Computed values

Au$_{5}$Ta, film with its surfaces parallel to the (10-10) planes, ~13 Å slab cut parallel to {11-20} of the hexagonal parent structure, with Pd occupying the outermost Au sites | HSE | electron work function: 4.49 eV
Tb2Fe2CSi2 (space group C2/m), (010) surface, 5.8 Å film | GGA-PBEsol | specific surface energy: 2.44 J m-2